Calculated properties

Task: estimate the HSE result for a neutral Se vacancy (site 2 of 4) in Mg4CdZnSe6 (space group P2/m) (48-atom cell).
Answer: calculated largest energy gap near the Fermi level 1.163 eV and calculated E_LUMO − E_HOMO 1.163 eV

Q: What does r²SCAN give for a Na-for-Ti substitution (NaTi) in CsCl-type TiRu (1 of 16 replaced)?
A: The lattice parameter a is 3.070 Å, the mean distance between the dopant and its 8 nearest neighbours is 2.733 Å and the per-atom volume change ΔV/V0 is 0.275 %.